r²SCAN+rVV10 gives polar orthorhombic (Pca21) ZrO2 with Ca on 9.38% of the cation sites and compensating vacancies on 4.69% of the O sites (stress-free, one quasi-random Zr29Ca3O61 cell, lowest unconstrained path found for polarization reversal in 32 formula units) (remark: the polar phase is strongly distorted) a transition-state volume per cation of 34.47 Å³ and a calculated electronic band gap (at the transition state) of 3.96 eV.
r²SCAN+rVV10 gives monoclinic (P21/c) Hf0.5Zr0.5O2 with Ge on 6.25% of the cation sites (clamped to the polar phase's (111) plane at +1% biaxial strain, in its own lowest orientation, one quasi-random Hf15Zr15Ge2O64 cell) (remark: the monoclinic phase is strongly distorted) a crystal volume per cation-sublattice site of 35.25 Å³ and an average biaxial film stress σf (compressive negative) of 5.6 GPa.
r²SCAN+rVV10 predicts that wurtzite GaN alloyed with Yb at 16.7% of the cation sites (stress-free, one quasi-random Ga40Yb8N48 cell, lowest unconstrained path found for polarization reversal in 48 formula units) (remark: 4f levels left out) has a transition-state volume per cation of 24.71 Å³, a c/a ratio in the transition-state geometry of 1.602 and a calculated electronic band gap (at the transition state) of 2.11 eV.
r²SCAN+rVV10 predicts that polar orthorhombic (Pca21) ZrO2 with Y on 6.25% of the cation sites and Ta on 6.25% of the cation sites ((001) film at -2% biaxial strain, one quasi-random Zr28Y2Ta2O64 cell, uniform polarization reversal through the tetragonal structure) has a transition-state volume per cation of 33.16 Å³ and a calculated electronic band gap (at the transition state) of 4.24 eV.
r²SCAN+rVV10 predicts that wurtzite AlN with Lu on 33.3% of the cation sites ((0001) film at +2% biaxial strain, one quasi-random Al32Lu16N48 cell) has a crystal volume per cation-sublattice site of 24.66 Å³, a unit-cell c/a ratio of 1.478, a mean u parameter of 0.4031 and an average biaxial film stress σf (compressive negative) of 5.3 GPa.
r²SCAN+rVV10 gives centrosymmetric orthorhombic (Pbcn) HfO2 with Be dopants on 3.12% of the metal sites and dopant-compensating vacancies on 1.56% of the O sites (stress-free, one quasi-random Hf31BeO63 cell) a crystal volume per cation-sublattice site of 36.33 Å³.
r²SCAN+rVV10 gives wurtzite AlN alloyed with Sb at 4.17% of the cation sites (stress-free, one quasi-random Al46Sb2N48 cell) a crystal volume per cation-sublattice site of 21.26 Å³, a unit-cell c/a ratio of 1.619 and a mean u parameter of 0.3858.
r²SCAN+rVV10 gives Si-doped t-ZrO2 (P42/nmc, 6.25% Si on cation sites) (clamped to the polar phase's (111) plane at +2% biaxial strain, in its own lowest orientation, one quasi-random Zr30Si2O64 cell) (remark: the tetragonal cell is distorted, and is tetragonal only on average) a crystal volume per cation-sublattice site of 34.07 Å³ and an average biaxial film stress σf (compressive negative) of 2.7 GPa.